Computed values

[HSE06 ΔSCF on r2SCAN+rVV10 geometries] (101) face of alpha-cristobalite SiO₂ carrying 4.9 hydroxyls per square nanometre as single silanols, C atom (in C16H42N4Zr; bonded to 2 H, N and C; one of 8 alike) of reacted Zr(NEt2)4 (turned into C16H42N4Zr (with H2 from the slab, on O)), coverage 0.61 per nm² (remark: its lab check passed, but had no case like this; other products may be lower): carbon 1s ionisation energy referred to the adsorbate-free surface's vacuum level after calibration against a single measured line = 291.80 eV
[transition-state theory on r2SCAN+rVV10] OH-terminated amorphous InGaZnO₄ (6.9 OH nm⁻²), reaction MoO2Cl2 → MoO2Cl* + Cl* at a full inhibitor layer of aniline (bound by aniline + OH* → C6H6N* + H2O; 4.3 per nm²), 1.16 nm² cell, gas at 10 Pa (remark: not checked against measurements; an unconfirmed saddle; one patch of a glass that a learned potential made; the product can fall back, so it assumes a further step that takes 1 s; the slab has a lower form; with estimated vibrations): lg(r_net / s⁻¹) per site, competing pathways excluded, T = 250 °C = -7.2, lg(r_net / s⁻¹) per site, competing pathways excluded, T = 400 °C = -8.6, lg(r_net / s⁻¹) per site, competing pathways excluded, T = 550 °C = -9.4
[LAK on r2SCAN geometries] amorphous indium gallium zinc oxide with an atomic ratio of In:Ga:Zn = 2:1:2, Ga atom (bonded to 5 O; 3.86 Å from the defect) at interstitial H (charge -1; as a hydroxyl; nearest metals Zn at 2.3 Å, In at 2.5 Å, Zn at 2.5 Å, In at 2.6 Å and Ga at 2.7 Å) (remark: such values missed their lab check; a learned potential made the glass; it may ionize in a larger cell; metals trap two of the electrons, and in HSE06 such forms are almost never as stable as charge +1; includes a lasting rearrangement of the glass): ⁷¹Ga quadrupole coupling C_Q (eQV_zz/h) = -20.4 MHz
[r2SCAN + SOC + Boltzmann transport with a constant mean free path] Ba₃Ga₂Al₃ (P6₃/mmc), r2SCAN structure (remark: the same calculation in r2SCAN missed its lab check; a component's sign depends on the scattering that is assumed): normal Hall coefficient at 295 K (low field along a, negative for n-type conduction) = 11.2 ×10⁻¹⁰ m³/C, low-field ordinary Hall coeff. (295 K, B ∥ c, n-type negative) = 4.94 ×10⁻¹⁰ m³/C, directionally averaged low-field Hall coefficient R_0 at T = 295 K = 9.09 ×10⁻¹⁰ m³/C
[r2SCAN-D4/SMD//B3LYP-D4] reaction of HF₂⁻(aq) with the low-k SiOCH model cluster Si(CH₃)₃-OH that cleaves the Si–O bond, 3 further explicit waters, etchant at 1 mol/L, direct path with no adduct (remark: this method missed its lab check): overall free-energy barrier ΔG‡ (25 °C, largest climb from the reactants or any earlier minimum) = 78.5 kJ/mol, log10 k (Eyring, per bond, k in s⁻¹, 25 °C, 1 M etchant) = -1.0
[PBEsol on rescaled r2SCAN geometries] TaN (P-6m2), free-standing 0.44 nm diameter [0001] nanowire, 4 atoms per repeat, as Ta2N2, 300 K, current along the wire (remark: not checked against measurements): ballistic Landauer conductance at μ − E_F = -0.2 eV = 1.30 G₀, ballistic Landauer conductance at μ − E_F = -0.1 eV = 1.86 G₀, ballistic Landauer conductance at μ − E_F = +0.1 eV = 1.95 G₀, ballistic Landauer conductance at μ − E_F = +0.2 eV = 1.56 G₀
[DFT (r2SCAN)] amorphous indium gallium zinc oxide with an atomic ratio of In:Ga:Zn = 2:1:1, In atom (bonded to 5 O; to 6 O without the defect; 2.43 Å from the defect) at an O vacancy holding two H (charge +2; as one H on metal and a hydroxyl; the missing O was bonded to 4 In; nearest metals In at 2.0 Å, In at 2.3 Å, In at 2.4 Å, In at 2.7 Å and In at 3.6 Å) (remark: such values missed their lab check, which had only other elements; a learned potential made the glass): ¹¹⁵In nuclear quadrupole coupling constant (C_Q) = 352 MHz, η_Q = 0.73
[ωB97M-V//ωB97X-D3(BJ)] gaseous OsOCl2, name: dichlorooxoosmium: Os-centred 5d character of the orbital holding the additional electron in the structurally relaxed anion = 66 %, O-centred 2p character of the orbital holding the additional electron in the structurally relaxed anion = 25 %, Cl-centred 3p character of the orbital holding the additional electron in the structurally relaxed anion = 5 %, r_rms of the extra electron's orbital in the relaxed anion = 1.4 Å
[RPBE//r2SCAN+rVV10] amorphous HfO₂ with a surface OH concentration of 6.7 per nm², reaction O-H* + Hf(NMe2)4 → O-Hf(NMe2)3* + HNMe2 (first ligand exchange), 1.19 nm² cell (remark: r2SCAN+rVV10 missed its lab check on barriers; a barrierless path may exist; a lower path may exist; one patch of a glass that a learned potential made): forward reaction barrier from the adsorbed state = 0.42 eV, transition-state energy relative to the separated reactants = 0.34 eV, reverse barrier from the adsorbed products = 0.73 eV, max(E_j − E_i) over all states i and later states j of the reaction path, including the desorbed state = 0.42 eV
[PBEsol on r2SCAN+rVV10 geometries] free-standing (100) film of 2 cation layers cut from body-centred tetragonal (P42/mnm) ZnO, indexed on a 5.5 × 5.5 × 3.3 Å cell, bare (remark: not checked against measurements): surface energy (mean of both faces) = 0.6 J/m², E_rel (ref. bulk WZ, P63mc) = 406.5 meV per cation, energy of the crystal that it was cut from relative to the bulk wurtzite (P63mc) phase = 61.9 meV per cation, absolute vacuum-level difference between the two surfaces = 0.00 eV
[r2SCAN+rVV10] Si₀.₅Ge₀.₅(100)-(2×1) precovered with 1 ML Cl (one per dimer atom), after adsorptive uptake of 3.3 O/nm², 1.23 nm² cell (remark: a rebuilt layer, which a real surface needn't reach; one random arrangement of the alloy; this method missed its lab check on level shifts): highest occupied energy level in the top half of the slab with respect to vacuum = -6.29 eV, LUMO energy of the top half of the slab with respect to the vacuum level = -4.84 eV
[r2SCAN ΔSCF on r2SCAN+rVV10 geometries] clean (100) surface of TiN, O atom (in MoO2; bonded to Mo, and to Ti of the surface; one of 2 alike) of the adsorbed product of the step MoO2Cl* → MoO2* + Cl* (earlier: MoO2Cl2 dissociates at its bond to Cl), coverage 0.86 per nm² (remark: not checked against measurements; the product may have lower forms): ΔBE(O 1s) vs. O bonded to Mo in MoO₂Cl₂(g) (adsorbate-free surface work function Φ added) = -5.97 eV, O 1s CLS in the initial-state approximation, relative to O bonded to Mo in gas-phase MoO₂Cl₂, after addition of the adsorbate-free slab's work function = -3.11 eV, O 1s final-state shift (screening part only) vs. Mo-bonded O in MoO₂Cl₂(g), after adding the adsorbate-free surface work function = -2.86 eV
[a collision-limit estimate on r2SCAN-D4//PBE0-D3(BJ)] gas-phase reaction In(CH2SiMe3)Cl2 → InCl2 + CH2SiMe3 (remark: not checked against measurements): upper-bound log10 k(p→∞) at 200 °C, with k in s⁻¹ = -7.1, upper-bound log10 k(p→∞) at 300 °C, with k in s⁻¹ = -2.3, upper-bound log10 k(p→∞) at 400 °C, with k in s⁻¹ = 1.0
[optB88-vdW//rev-vdW-DF2] TiSi (Pnma), (201) surface, outer planes as cut: Si/Si/TiSi/Ti at depths of 0.0/0.3/0.9/1.5 Å, axes: 6.5 × 3.6 × 5.0 Å (remark: not checked against measurements): E_vac − E_F = 4.7 eV
[PBEsol ΔSCF on r2SCAN+rVV10 geometries] bare Si(100), with buckled dimers (p(2×2)), surface Si atom (bonded to 3 Si, and to C of the adsorbate; 0.2 Å below the adsorbate-free surface's top heavy atom) beside reacted AlMe2Cl (split into CH3AlCl (on Si) and CH3 (on Si)), coverage 0.85 per nm² (remark: its lab check passed, but had no case like this; other products may be lower): silicon 2p3/2 ionisation energy referred to the adsorbate-free surface's vacuum level after calibration against a single measured line = 104.51 eV, E_B(Si 2p3/2) − E_B(substrate Si 2p3/2) = 0.17 eV
[DFT (r2SCAN)] AlN (P6₃mc), zinc replacing aluminum at the prismatic stacking fault on the (112̄0) plane, with a shift of 1/2[1-101], charge -1: zinc Bader net charge at the nearest site to the fault plane = 1.07 e, d_min(Zn–X) at the site nearest the fault plane, X = any neighboring atom = 1.956 Å, Q_Bader(Zn), far from the fault = 1.10 e, d_NN(Zn) far from the fault = 2.016 Å
[ωB97X-D3(BJ)] gaseous PCl2(OEt)⁺, doublet, cation of: dichloro(ethoxy)phosphine: zero point energy (ZPE) = 2.063 eV
[RPBE//rev-vdW-DF2] cleavage of adsorbed RuO(chd) into surface-bound RuO and chd fragments on Ru(101̄5), chd: 1,3-cyclohexadiene: activation energy (E_a) relative to the adsorbed reactant state = 0.37 eV
[transition-state theory on ωB97M-V//PBE0-D3(BJ)] gas-phase reaction Ge(NEtMe)2 → Ge(NHMe)(NEtMe) + C2H4 (remark: not checked against measurements): log10[k∞(200 °C)/s⁻¹] = -18.1, log10[k∞(300 °C)/s⁻¹] = -12.5, log10[k∞(400 °C)/s⁻¹] = -8.6
[HISS] La-decorated O vacancy (2 adjacent Hf replaced with 2 La) in the vicinity of the a-HfO₂-on-a-In₂O₃ interface, 2.0 Å into the amorphous HfO2 from interface 1 (remark: one site in one model; shallow levels aren't counted): charge state stable throughout the band gap of amorphous In₂O₃ = 0.00 e
[hybrid DFT (HSE06)] Hf₀.₅Zr₀.₅O₂ (polar orthorhombic Pca2₁) doped with Ca on 3.12% of the cation sublattice and charge-balanced by vacancies on 1.56% of O sites, stress-free, one quasi-random Zr16Hf15CaO63 cell, single domain, axis 1 the long one and 3 along the polarization as counted from fluorite (remark: not checked against measurements): e33 = -1.16 C m⁻², e31 = -1.61 C m⁻², e32 = -1.52 C m⁻², e15 = -0.26 C m⁻², e24 = 0.55 C m⁻²
[rev-vdW-DF2 on r2SCAN+rVV10 geometries] amorphous silicon oxycarbide with 9% C and no H (modelled as Si42C10O64), reaction Si-O + HF → Si-F + H-O of one molecule with one Si-O bond, lowest found in a search over such bonds (remark: the same calculation in r2SCAN+rVV10 missed its lab check on reaction energies; the glass is a bond-switching model): energy change on reaction, starting from the free gas and the gas-free glass (negative when favoured) = -1.45 eV
[transition-state theory on RPBE//r2SCAN+rVV10] Ge(110) surface with each topmost Ge atom bonded to one H atom, etch step (*Ge)(*GeH)2GeH + HBr(g) → (*Ge)(*GeH)GeHBr + *GeH2 (HBr breaking the Ge-Ge chain bond), 1.36 nm² cell (remark: r2SCAN+rVV10 missed its lab check on barriers): log10(r/s⁻¹) for barrier crossing per vacant site from the gas at 1 Torr and 25 °C = -26.5, log10(r/s⁻¹) for barrier crossing per vacant site from the gas at 1 Torr and 250 °C = -13.7, log10(r/s⁻¹) for barrier crossing per vacant site from the gas at 1 Torr and 600 °C = -6.8
[LAK on r2SCAN geometries] amorphous Ga-Zn oxide (Ga:Zn = 5:1), O atom (bonded to 3 Ga; 3.36 Å from the defect) at interstitial H (charge +1; as a hydroxyl; nearest metals Ga at 2.4 Å, Ga at 2.6 Å, Ga at 2.6 Å, Ga at 2.8 Å and Ga at 3.4 Å) (remark: such values missed their lab check; a learned potential made the glass; includes a lasting rearrangement of the glass): ¹⁷O C_Q = 4.52 MHz
[PBE0-D3(BJ)//ωB97X-D3(BJ)] gas-phase SiH₄ activation by Ir(acac)(cod) leading to the oxidative addition product IrH(SiH₃)(acac)(cod), acac: acetylacetonate, cod: 1,5-cyclooctadiene (remark: the same calculation in ωB97M-V missed its lab check on transition metals' reaction enthalpies): heat of reaction ΔH at 298 K = -37.1 kJ/mol
[DFT (PBEsol)] t-phase HfO₂ (space group P42/nmc) with 6.25 cation% Sc and 6.25 cation% Ta, stress-free, one quasi-random Hf28Sc2Ta2O64 cell (remark: the same calculation in r2SCAN+rVV10 missed its lab check; the tetragonal cell is distorted, and is tetragonal only on average; the cell is held, and may deform if free; functionals disagree widely; the atoms moved further after the cell was relaxed, which leaves some stress): mean static relative permittivity at constant strain = 61.4, lowest principal low-frequency permittivity at constant strain, electronic plus ionic = 19.4, ε_2^S (static, ε_1^S ≤ ε_2^S ≤ ε_3^S, principal values) = 70.1, highest principal component of the static clamped-strain permittivity = 94.8
[DFT (PBEsol)] wurtzite ZnO with Mg on 50% of the cation sites, (0001) film at +3% biaxial strain, one quasi-random Zn24Mg24O48 cell, single domain (remark: not checked against measurements): e33 = 2.43 C m⁻², e31 = -0.58 C m⁻², e15 = -0.31 C m⁻², clamped-film piezoelectric coefficient e31,f = -3.38 C m⁻²
[r2SCAN+rVV10] model Ru native oxide: disordered RuO₂ overlayer on Ru(0001), 3.8 OH per nm², full inhibitor layer of acetylacetone (enol) (bound by Hacac + OH* → C5H7O2* + H2O), 1.57 nm² cell, 2.5 molecules per nm² (remark: one patch of a glass that a learned potential made; sensitive to the site): widest pinhole diameter upon removal of the most weakly adsorbed molecule = 6.7 Å, van der Waals surface coverage = 0.71, maximum gap diameter, d_max = 3.9 Å, mean vertical distance from the surface to the molecules' topmost atoms = 4.0 Å
[rev-vdW-DF2//r2SCAN+rVV10] clean alpha-Al₂O₃ (0001), etch step *OH + *OH → *O + H2O(g) (H2O forming from OH and a neighbouring OH; once the site has reacted with 2 HBr), 1.37 nm² cell (remark: not checked against measurements; the initial surface may have a lower form; the product is barely a minimum): reverse barrier from the adsorbed products = 0.04 eV
[r2SCAN+rVV10] ZrO₂ (polar orthorhombic Pca2₁) doped with Sc on 6.25% of the cation sublattice and charge-balanced by vacancies on 1.56% of O sites, (111) film at -2% biaxial strain, one quasi-random Zr30Sc2O63 cell, single domain, axis 1 the long one and 3 along the polarization as counted from fluorite (remark: not checked against measurements): d33,f (clamped film, out-of-plane) = -3.05 pm/V
[DFT (r2SCAN)] beta-Si₃N₄, vacancy-germanium pair (V_N–Ge_Si), on the N site with 3 Si neighbours at a mean 1.73 Å, net spin 0 μB at charge +1 and 1 μB at charge 0, in a metastable form at charge +1 (remark: from an extrapolated curve; such barriers missed their lab check, and real ones can be far lower): E_b,n (classical, CC diagram, q = +1 before capture) = 1.13 eV
[HSE06 on r2SCAN geometries] amorphous indium gallium zinc oxide with an atomic ratio of In:Ga:Zn = 10:1:1, O atom (bonded to 2 In and 1 Ga at 1.82 to 2.10 Å), defect-free, quenched sample 2 (remark: such values missed their lab check; a learned potential made the glass): ¹⁷O C_Q = 5.43 MHz